Simulation summary

(001)-oriented In9Rh2 surface in #14, 4.8 Å thick layer; DFT-HSE06; computed band gap: 0.00 eV
Tl2PtCl5Br in I4mm, neutral Pt vacancy, 36-atom cell, from the pure elements; DFT-r2SCAN; defect formation energy: 4.02 eV
Cu3Au-type SnNi3, Ag on the Sn site (Ag_Sn), substituted fraction x = 1/8; PET-MAD-S 1.6 (machine-learned potential); substitution energy: 1.81 eV
CuLi5O4 in #2; DFT-r2SCAN; hole mass (harmonic mean over directions): 2.380 m_e